Rb<sub>6</sub>H<sub>4</sub>IBr (C2/m, No. 12) by PBEsol → bulk modulus 11 GPa
Y<sub>2</sub>Sc<sub>3</sub>AgSe<sub>8</sub> (R3m, No. 160) by MACE-MPA-0 (machine-learned potential) → bulk modulus 51 GPa
ZrCoGe2 (P4/nmm) by MACE-MPA-0 (machine-learned potential) → bulk modulus 132 GPa
RbSrIrH<sub>6</sub> (F-43m, No. 216) by LDA → bulk modulus 41 GPa
ordered Mg<sub>0.4</sub>Cd<sub>0.6</sub>Se<sub>0.6</sub>Te<sub>0.4</sub> (R3m, No. 160) by PBEsol → bulk modulus 45 GPa
Zn<sub>2</sub>ScPd<sub>2</sub> (C2/m, No. 12) by MACE-MPA-0 (machine-learned potential) → bulk modulus 86 GPa
In5P3As2 (Imm2) by PET-MAD-S 1.6+D3(BJ) (machine-learned potential) → bulk modulus 63 GPa
ScZn<sub>2</sub>Si (P4/mmm, No. 123) by PBEsol → bulk modulus 99 GPa
Zn<sub>3</sub>TiRh<sub>4</sub> (P4/mmm, No. 123) by PBEsol → bulk modulus 209 GPa
Nb4AlC2As (P-6m2) by PBEsol → bulk modulus 196 GPa
VZn<sub>2</sub>Ga (P4/mmm, No. 123) by HSE06 → bulk modulus 128 GPa
TiCu3 (P4/mmm) by PET-OMat-S (machine-learned potential) → bulk modulus 123 GPa